{"compound": "magnesium scandium carbide Mg2Sc6C", "space_group": "Fm-3m, cubic", "method": "DFT (r2SCAN)", "bulk modulus B_0 [GPa]": 63}